Compound  Space group  Case  Method  Remark  Result
LiSc₂Os(331)  Fm3̄m  -  r²SCAN+rVV10  -  surface energy 1.63 J/m2
Y₄As₂O  I4/mmm  -  r²SCAN+rVV10  -  average volume per atom 21.7 Å³ per atom
Y₂GeAs(010)  Cmcm  -  r²SCAN+rVV10  -  surface energy 1.01 J/m2
RbCaBi  P4/nmm  -  r²SCAN+rVV10  -  equilibrium crystal shape (ECS) elongation 1; flatness of the Wulff construction 2.294; Wulff area ratio A_{hkl}/A_total for the dominant form 53 %; Wulff-shape surface energy Σγ_hkl A_hkl/ΣA_hkl 0.35 J/m2; energy of formation for a particle 5 nanometres in size -0.749 eV/atom; particle sphericity from the Wulff construction 0.82
SrCu  P63/mmc  -  optB86b-vdW  -  average volume per atom 30.3 Å³ per atom
γ-MoNi₃  -  -  r²SCAN  -  ΔH_f -0.05 eV/atom
Ba₃Pt₂Zn₂As₄  C2/m  neutral Ba-site vacancy  r²SCAN  -  net magnetic moment of the vacancy supercell relative to the pristine supercell 0.00 μ_B
Cr12P7  P-6  -  r²SCAN+rVV10  the magnetic order is undecided  largest local moment 2.87 μ_B; spontaneous magnetization 0.09 T; magnitude of the spin polarisation P at the Fermi energy 6 %
Pd7B3  P63mc  (11-22) surface  GGA-PBEsol  -  surface energy 1.83 J/m2
TlNb₆Te₈  P3̄  -  r²SCAN  -  average volume per atom 24.9 Å³ per atom
InAl3P4  P-43m  Ca on In's site  r²SCAN, against HSE06's band edges  -  acceptor ionization energy 0.56 eV; trap depth of the deepest defect level, relative to the nearest band edge 0.56 eV; defect-related photoluminescence (PL) peak energy 1.60 eV; classical capture barrier 2.51 eV
SrLaMgRuO₆  Pc  -  r²SCAN  -  crystal density 6.07 g/cm³; ΔE vs. competing phases -21 meV atom⁻¹; cohesive energy E_c 5.77 eV/atom
K₂HoF₅(101)  Pnma  -  HSE06, as a correction to r²SCAN+rVV10  4f levels left out  ionisation potential at the HSE06 level 8.68 eV; depth of the HSE06 conduction band minimum below the vacuum level -0.67 eV
Ga₂VO₄  Imma  neutral vanadium-site vacancy, V-rich regime  r²SCAN+U  -  defect formation enthalpy ΔH_f 1.11 eV
Ta₄AlGe(112)  I422  -  RPA, on RPBE's structures  -  CO adsorption energy E_ads calculated within the random-phase approximation (RPA) -1.82 eV
ordered GaSb₀.₂₅P₀.₇₅  Amm2  -  r²SCAN+rVV10  -  bulk modulus B 78 GPa
SrMgGe  Pnma  -  r²SCAN  -  crystal density 3.97 g/cm³; ΔE vs. competing phases 12 meV atom⁻¹; cohesive energy E_c 3.09 eV/atom
PbSnTe₂(101̄4)  R3̄m  -  r²SCAN+rVV10  about 0.5 eV less on a face of like energy  semi-local DFT electron affinity (EA) 3.86 eV; semilocal IP 4.40 eV
Fe₅Co(131)  Cmmm  -  r²SCAN  -  work function φ 4.92 eV
Ni₇O₈  Fm3̄m  -  r²SCAN+U+rVV10  -  bulk modulus B 196 GPa
Nb2RuB2  P4/mnc  (101) surface  r²SCAN  -  work function φ 4.41 eV
Mn₂Al₁₃  P1̄  -  r²SCAN  -  modulus of elasticity in shear 44 GPa; elastic modulus 112 GPa
Th₂Au₂Cd(201)  P4/mbm  -  BEEF-vdW, on RPBE's structures  -  ΔE_ads of H* (DFT, BEEF-vdW) -0.68 eV; E_ads of CO (BEEF-vdW) -1.87 eV; hydrogen adsorption energy minus CO adsorption energy calculated with the BEEF-vdW functional 1.19 eV
HfTaC₂  R3̄m  -  r²SCAN  -  average volume per atom 11.8 Å³ per atom